Calculated properties

At the r2SCAN+rVV10//rev-vdW-DF2 level, the reaction Ti(N(CH3)2)(Cp)* → Ti(N(CH3)2)* + (Cp)* on Si-terminated TiSi(210) (axes b < c < a) (remark: this method puts whole depositions too far uphill) shows an energy change of the surface reaction, each species adsorbed on its own of 1.48 eV.
According to r2SCAN-D4//ωB97X-D3(BJ), the reaction IrH₂Cl(g) → IrHCl(g) + H(g) (remark: not checked against measurements) has a bond dissociation energy (BDE) at 0 K of 3.18 eV.